Simulation summary

With transition-state theory on optB88-vdW//r2SCAN+rVV10, we obtain for (1,3-cyclohexadiene)(p-cymene)ruthenium adsorbed on a full inhibitor layer of bis(dimethylamino)dimethylsilane (bound by SiMe2(NMe2)2 + H* → SiC4H12N* + C2H7N; 0.7 per nm²) on model SiOCH: methylated a-SiO$_2$, 2.8 Si-CH$_3$ nm⁻², 1.4 OH nm⁻² (1.45 nm² of surface per supercell) (remark: not checked against measurements; one patch of a glass that a learned potential made; the slab may have a lower form; with estimated vibrations) a Arrhenius activation energy of molecular desorption (250 °C) of 1.02 eV, a log10 of the rate constant of molecular desorption in s⁻¹ (150 °C) of 6.7, a log10 of the rate constant of molecular desorption in s⁻¹ (250 °C) of 9.1 and a log10 of the rate constant of molecular desorption in s⁻¹ (350 °C) of 10.7.